Simulation summary

At the optB88-vdW//rev-vdW-DF2 level, CHOH adsorbed on Mo(110) precovered with 10.7 CO per nm² (1.12 nm² cell) (remark: the same calculation in rev-vdW-DF2 missed its lab check on clean surfaces; an adsorbed state may be short-lived) shows a change in adsorption energy from the clean surface (positive if weaker) of 0.86 eV.
At the optB88-vdW//rev-vdW-DF2 level, SiH3CH3 adsorbed on Ru/Si-terminated CsCl-type RuSi(110) precovered with 13.4 O per nm² (0.97 nm² cell) (remark: the same calculation in rev-vdW-DF2 missed its lab check on clean surfaces; the surface itself rearranges; the layer rearranges into a lower form than its reference; it may split as it lands; may include a further rebuilding of the surface; it binds differently on the clean surface) shows a change in adsorption energy from the clean surface (positive if weaker) of 1.08 eV.
According to r2SCAN+rVV10//rev-vdW-DF2, SiCl4 coadsorbed with a pre-existing acetylacetonate adlayer (1.9 acac per nm²) on a Ni/Si-terminated NiSi(111) slab (1.54 nm² cell, acac: acetylacetonate) (remark: the same calculation in rev-vdW-DF2 missed its lab check on clean surfaces; the clean surface's cell may differ in width) has a change in adsorption energy from the clean surface (positive if weaker) of -0.10 eV.
According to rev-vdW-DF2, atomic I adsorbed on Ru(0001) precovered with 3.1 Me-amd per nm² (1.59 nm² cell, Me-amd: N,N'-dimethylacetamidinate) (remark: this method missed its lab check on clean surfaces; the clean surface's cell may differ in width) has a change in adsorption energy from the clean surface (positive if weaker) of 0.50 eV.